At the r2SCAN shifted to the HSE06 gap level, PbTiO3 (P21/c) shows an onset of direct absorption at 1 per μm of 3.25 eV, a calculated onset above band gap of 0.11 eV, an onset of direct absorption at 10 per μm of 3.80 eV, a direct absorption at 589 nm of 0.00 per μm and an efficiency of an ideal solar cell 0.5 μm thick by direct absorption of 2.4 %. According to r2SCAN+rVV10 shifted to the HSE06 gap, MgB12H12 (Cc) has an onset of direct absorption at 1 per μm of 6.22 eV, a calculated onset above band gap of 0.23 eV, an onset of direct absorption at 10 per μm of 6.52 eV, a direct absorption at 589 nm of 0.00 per μm and an efficiency of an ideal solar cell 0.5 μm thick by direct absorption of 0.0 %. According to r2SCAN+rVV10 shifted to the HSE06 gap, CsAg2Br3 (Cmcm) has an onset of direct absorption at 1 per μm of 3.39 eV, a calculated onset above band gap of 0.08 eV, an onset of direct absorption at 10 per μm of 4.20 eV, a direct absorption at 589 nm of 0.00 per μm and an efficiency of an ideal solar cell 0.5 μm thick by direct absorption of 1.8 %. According to r2SCAN+rVV10 shifted to the HSE06 gap, C2H3Cd2N3O5S (C2/c) has an onset of direct absorption at 1 per μm of 5.95 eV, a calculated onset above band gap of 0.55 eV, an onset of direct absorption at 10 per μm of 6.66 eV, a direct absorption at 589 nm of 0.00 per μm and an efficiency of an ideal solar cell 0.5 μm thick by direct absorption of 0.0 %. At the r2SCAN+U shifted to the HSE06 gap level, Ca2CrTaO6 (calcium chromium tantalum oxide) (C2/m, No. 12) shows an onset of direct absorption at 1 per μm of 4.78 eV, a calculated onset above band gap of 0.68 eV, an onset of direct absorption at 10 per μm of 5.19 eV, a direct absorption at 589 nm of 0.00 per μm and an efficiency of an ideal solar cell 0.5 μm thick by direct absorption of 0.0 %. At the r2SCAN+U shifted to the HSE06 gap level, FrNiGaF6 (francium nickel gallium fluoride) (Imma, No. 74) shows an onset of direct absorption at 1 per μm of 6.35 eV, a calculated onset above band gap of 0.54 eV, an onset of direct absorption at 10 per μm of 8.19 eV, a direct absorption at 589 nm of 0.00 per μm and an efficiency of an ideal solar cell 0.5 μm thick by direct absorption of 0.0 %. According to r2SCAN shifted to the HSE06 gap, Rb2Na2SiO4 (Pbca, No. 61) has an onset of direct absorption at 1 per μm of 5.68 eV, a calculated onset above band gap of 0.87 eV, an onset of direct absorption at 10 per μm of 6.04 eV, a direct absorption at 589 nm of 0.00 per μm and an efficiency of an ideal solar cell 0.5 μm thick by direct absorption of 0.0 %. According to r2SCAN shifted to the HSE06 gap, NaLiGe2F6 (C2/c) has an onset of direct absorption at 1 per μm of 5.35 eV, a calculated onset above band gap of 0.29 eV, an onset of direct absorption at 10 per μm of 5.46 eV, a direct absorption at 589 nm of 0.00 per μm and an efficiency of an ideal solar cell 0.5 μm thick by direct absorption of 0.0 %. At the r2SCAN+rVV10 shifted to the HSE06 gap level, CdZn2Cl6 (cadmium zinc chloride) (C2/c, No. 15) shows an onset of direct absorption at 1 per μm of 5.24 eV, a calculated onset above band gap of 0.11 eV, an onset of direct absorption at 10 per μm of 5.87 eV, a direct absorption at 589 nm of 0.00 per μm and an efficiency of an ideal solar cell 0.5 μm thick by direct absorption of 0.0 %. According to r2SCAN shifted to the HSE06 gap, Sm3Si2O6Cl5 (C2/m, No. 12) (remark: 4f levels left out) has an onset of direct absorption at 1 per μm of 6.30 eV, a calculated onset above band gap of 0.23 eV, an onset of direct absorption at 10 per μm of 6.65 eV, a direct absorption at 589 nm of 0.00 per μm and an efficiency of an ideal solar cell 0.5 μm thick by direct absorption of 0.0 %. According to r2SCAN+rVV10 shifted to the HSE06 gap, CH3I (Pnma, No. 62) has an onset of direct absorption at 1 per μm of 4.73 eV, a calculated onset above band gap of 0.28 eV, an onset of direct absorption at 10 per μm of 5.12 eV, a direct absorption at 589 nm of 0.00 per μm and an efficiency of an ideal solar cell 0.5 μm thick by direct absorption of 0.0 %. At the r2SCAN+rVV10 shifted to the HSE06 gap level, C5H8AgBrN2 (C2/m, No. 12) shows an onset of direct absorption at 1 per μm of 3.85 eV, a calculated onset above band gap of 0.23 eV, an onset of direct absorption at 10 per μm of 3.92 eV, a direct absorption at 589 nm of 0.00 per μm and an efficiency of an ideal solar cell 0.5 μm thick by direct absorption of 0.1 %. According to r2SCAN shifted to the HSE06 gap, CsNd(SeO3)2 (C2/c, No. 15) (remark: 4f levels left out) has an onset of direct absorption at 1 per μm of 5.58 eV, a calculated onset above band gap of 0.14 eV, an onset of direct absorption at 10 per μm of 5.64 eV, a direct absorption at 589 nm of 0.00 per μm and an efficiency of an ideal solar cell 0.5 μm thick by direct absorption of 0.0 %. According to r2SCAN shifted to the HSE06 gap, BeS (beryllium sulfide) (P6_3mc, No. 186) has an onset of direct absorption at 1 per μm of 5.92 eV, a calculated onset above band gap of 1.72 eV, an onset of direct absorption at 10 per μm of 6.71 eV, a direct absorption at 589 nm of 0.00 per μm and an efficiency of an ideal solar cell 0.5 μm thick by direct absorption of 0.0 %. At the r2SCAN shifted to the HSE06 gap level, KNaCuP2O7 (P2_1/c, No. 14) shows an onset of direct absorption at 1 per μm of 4.36 eV, a calculated onset above band gap of 0.00 eV, an onset of direct absorption at 10 per μm of 4.38 eV, a direct absorption at 589 nm of 0.00 per μm and an efficiency of an ideal solar cell 0.5 μm thick by direct absorption of 0.0 %. At the r2SCAN+U shifted to the HSE06 gap level, GdV(PO4)2 (C2, No. 5) shows an onset of direct absorption at 1 per μm of 4.99 eV, a calculated onset above band gap of 1.52 eV, an onset of direct absorption at 10 per μm of 5.51 eV, a direct absorption at 589 nm of 0.00 per μm and an efficiency of an ideal solar cell 0.5 μm thick by direct absorption of 0.2 %.